Calculated properties

## CdI2 (space group R-3m)
r2SCAN+rVV10 results
ε_s: 9.8
lab value: CdI2 (phase not stated): static permittivity = 5.4 (along c, infrared reflectivity)